| crystal | symmetry | case | method | E_form [eV] |
|---|---|---|---|---|
| orthorhombic In3GaN2As2 | Cmm2 | As_N⁰ defect, supercell size: 32 atoms, reference: pure elements | r²SCAN | -1.06 |